Mg5Zr4 in I4/mmm (-2% biaxial strain in the (110) plane) was studied in r²SCAN, where its density of states within about 0.2 eV of the Fermi level equals 0.635 states/eV per atom, its energy relative to the unstrained cell equals 5.666 meV/atom and its mean in-plane stress, positive in tension equals -1.939 GPa.
Within GGA-PBEsol, AlNiPt2Co2 in C2/m (spins parallel) is found to have a lattice constant a of 8.240 Å, a lattice constant b of 3.690 Å, a lattice constant c of 5.216 Å, a density of 13.17 g/cm³ and a mean distance to the nearest neighbour of 2.551 Å.
PtTiZr2Se8 in P2/m was studied in r2SCAN+D3(BJ), where its energy of formation equals -1.16 eV/atom.
Within MACE-MPA-0 (machine-learned potential), Co3PtNi2 in P3m1 is found to have an energy of formation of 0.04 eV/atom.